First-principles data

Formula, Space group, Theory, Remark, Energy of mixing from MnFe4 and MnCo4 in the C2/m structure [meV/atom]
MnFe2Co2, P-1, BEEF-vdW, doubtful: it includes the strain energy of another functional's geometry, -41.27